PBEsol run on Al4Hf3C6 (R-3m), +1.5% (0001) biaxial strain, out-of-plane dimension fixed finished: E_strain = 8.615 meV per atom, avg. in-plane stress (+ = tension) = 7.558 GPa
PET-OMat-S (machine-learned potential) run on SnGe3O8 (P2), [001] axis strained uniaxially by -1% finished: E_strain = 0.917 meV per atom, σ_uniaxial (tensile > 0) = -2.852 GPa
PBE run on TiSn3S7Te (R3m), -0.75% biaxial strain in the (0001) plane finished: E_strain = 0.639 meV per atom, avg. in-plane stress (+ = tension) = -0.493 GPa
PBE run on BaPbAl4Te8 (P422), -3% biaxial strain in the (001) plane finished: E_strain = 9.522 meV per atom, avg. in-plane stress (+ = tension) = -1.552 GPa
SevenNet-0 (machine-learned potential) run on Zn4Sn2SiGeN8 (P1), biaxially strained by -3% in the (001) plane finished: E_strain = 18.74 meV per atom, avg. in-plane stress (+ = tension) = -7.922 GPa
PBE run on SrCaSTe (R3m), [0001] axis strained uniaxially by +1% finished: E_strain = 0.448 meV per atom, σ_uniaxial (tensile > 0) = 0.571 GPa
PBEsol run on Sr2PdO3 (Immm), +2% strain along the [001] axis, no transverse cell relaxation finished: E_strain = 4.261 meV per atom, σ_uniaxial (tensile > 0) = 4.691 GPa
Tersoff (force field) run on zinc-blende SiGe, biaxially strained by +1% in the (001) plane finished: E_strain = 2.000 meV per atom, avg. in-plane stress (+ = tension) = 1.490 GPa
PET-OMat-S (machine-learned potential) run on PdNiGe2 (Pmn21), +1.8% shear strain between [100] and [001] finished: E_strain = 0.870 meV per atom, shear component of the stress tensor = 1.020 GPa
PBE run on CdHgSTe (P2), +3% biaxial strain in the (100) plane, other dimensions held (remark: doubtful) finished: E_strain = 9.817 meV per atom
GFN1-xTB (tight binding) run on GaAl3As4 (P-3m1), biaxially strained by -1.2% in the (11-20) plane (remark: doubtful: it relaxed to a cell whose proportions differ from the given one's by over 8%) finished: E_strain = 1.555 meV per atom, avg. in-plane stress (+ = tension) = -1.377 GPa
MACE-MPA-0 (machine-learned potential) run on Nb2WTiO8 (Pm), biaxially strained by +1.6% in the (001) plane finished: E_strain = 2.843 meV per atom, avg. in-plane stress (+ = tension) = 2.329 GPa
GFN1-xTB (tight binding) run on WMoS4, 2D sheet, -0.75% in-plane biaxial strain finished: E_strain = 1.311 meV per atom, mean in-plane stress (σ_xx + σ_yy)/2 (negative in compression) = -0.949 N/m
WC run on W3GeSi5 (Fmm2), [001] axis strained uniaxially by -1% finished: E_strain = 1.909 meV per atom, σ_uniaxial (tensile > 0) = -4.981 GPa
MACE-MPA-0 (machine-learned potential) run on beta-Fe2PO5 (I41/amd), -2% biaxial strain in the (001) plane finished: E_strain = 6.921 meV per atom, avg. in-plane stress (+ = tension) = -4.892 GPa
PET-OMAD-S (machine-learned potential) run on Nb2Cr2CN (P4mm), -2.25% (001) biaxial strain, out-of-plane dimension fixed finished: E_strain = 25.58 meV per atom, avg. in-plane stress (+ = tension) = -17.52 GPa
rigid-ion Morse (force field) run on BaSrTi2O6 (P4mm), +1.6% strain along the [110] axis, no transverse cell relaxation (remark: doubtful) finished: E_strain = 3.002 meV per atom, σ_uniaxial (tensile > 0) = 4.747 GPa
PET-OMat-S+D3(BJ) (machine-learned potential) run on Ba2ZrTiO6 (P4/mmm), -1% biaxial strain in the (100) plane finished: E_strain = 2.888 meV per atom, avg. in-plane stress (+ = tension) = -3.403 GPa
PBE run on Cd5ZnSSe5 (Pm), +3.6% strain along the [010] axis, no transverse cell relaxation (remark: doubtful) finished: E_strain = 6.969 meV per atom
PBE run on In5Sb3As2 (I-4m2), biaxially strained by -1.5% in the (001) plane (remark: doubtful) finished: E_strain = 2.876 meV per atom
PET-OMat-S+D3(BJ) (machine-learned potential) run on CuTaS3 (Pnma), +2.4% (001) biaxial strain, out-of-plane dimension fixed finished: E_strain = 9.374 meV per atom, avg. in-plane stress (+ = tension) = 3.114 GPa
PET-MAD-S 1.6 (machine-learned potential) run on Y2PCl3 (P4/mmm), [110] axis strained uniaxially by +3% finished: E_strain = 6.646 meV per atom, σ_uniaxial (tensile > 0) = 2.608 GPa
PET-MAD-S 1.6 (machine-learned potential) run on SnSiO4 (Cmmm), -0.5% biaxial strain in the (001) plane finished: E_strain = 0.699 meV per atom, avg. in-plane stress (+ = tension) = -2.282 GPa
MACE-MPA-0 (machine-learned potential) run on RhPd (P4/mmm), [110] axis strained uniaxially by -3.6% finished: E_strain = 7.717 meV per atom, σ_uniaxial (tensile > 0) = -4.493 GPa
rSCAN run on wurtzite InSb, biaxially strained by +1.2% in the (11-20) plane finished: E_strain = 2.437 meV per atom, avg. in-plane stress (+ = tension) = 0.935 GPa
SevenNet-l3i5 (machine-learned potential) run on Nb3Te4 (P63/m), biaxially strained by +1% in the (0001) plane finished: E_strain = 1.076 meV per atom, avg. in-plane stress (+ = tension) = 0.643 GPa
PBEsol run on K2TeO3 (P-3), -4.5% (0001) biaxial strain, out-of-plane dimension fixed finished: E_strain = 23.33 meV per atom, avg. in-plane stress (+ = tension) = -4.373 GPa
PBE+D3(BJ) run on CdCl2 (R-3m), biaxially strained by +1.5% in the (0001) plane finished: E_strain = 1.815 meV per atom, avg. in-plane stress (+ = tension) = 0.929 GPa
PET-OMAD-S (machine-learned potential) run on Ni5Ga3 (Cmmm), +2% strain along the [001] axis, no transverse cell relaxation finished: E_strain = 3.459 meV per atom, σ_uniaxial (tensile > 0) = 4.915 GPa
LDA run on rock-salt LiCl (Fm-3m), +4.5% biaxial strain in the (110) plane finished: E_strain = 15.39 meV per atom, avg. in-plane stress (+ = tension) = 3.343 GPa
PBEsol run on zinc-blende AlP, [110] axis strained uniaxially by +0.8% finished: E_strain = 0.489 meV per atom, σ_uniaxial (tensile > 0) = 0.966 GPa
PBEsol run on TiPtSTe3, 2D sheet, +0.75% in-plane biaxial strain finished: E_strain = 0.746 meV per atom, mean in-plane stress (σ_xx + σ_yy)/2 (negative in compression) = 0.482 N/m